Within RPBE//rev-vdW-DF2, the reaction CH4* → CH3* + H* on Sc/Si-terminated ScSi(010) (axes c < a < b) is found to have a forward activation barrier from the adsorbed reactant of 1.32 eV and a TS energy vs. gas-phase reactant of 1.37 eV. The reaction GeH4(g) → GeH3* + H* (dissociative adsorption; GeH3 goes to the N atom and H to the Ga atom) at two top atoms that face each other across a trough (bare Ga and bare N) on clean GaN(10-10) surface (1.32 nm² cell) was studied in r2SCAN+rVV10, where its ZPE correction to the activation barrier, relative to the adsorbed state equals -0.02 eV, its ZPE(TS) − ZPE(separated reactants) equals 0.01 eV, its ZPE shift of the initial-state adsorption energy (before reaction) equals 0.03 eV and its difference in zero-point energy between the product and the separated reactants (product minus reactants) equals 0.04 eV.